{"formula": "reaction Ru(cymene)(chd)* → Ru(cyclo[C(CH(CH2)(CH3))CHCHC(CH3)CHCH])(chd)* + H* on Ru(10-15) precovered with 0.6 cymene per nm²", "case": "1.69 nm² cell, chd: 1,3-cyclohexadiene, cymene: p-cymene", "xc": "optB88-vdW//rev-vdW-DF2", "remark": "the same calculation in rev-vdW-DF2 missed its lab check on clean surfaces' barriers; an adsorbate's ring lies on the surface, and has nearly left its metal; it may split as it lands; the search may have missed a lower arrangement of the layer", "E_a from the adsorbed reactant [eV]": 0.70}
{"formula": "the reaction Mo(PhEt)2* → Mo(PhEt)* + PhEt* on Mo(110) precovered with 0.6 PhEt per nm²", "case": "1.75 nm² cell, PhEt: ethylbenzene", "xc": "optB88-vdW//rev-vdW-DF2", "remark": "the same calculation in rev-vdW-DF2 missed its lab check on clean surfaces' barriers; the path may rise further; only an estimate, as no saddle converged", "E_a from the adsorbed reactant [eV]": 1.01}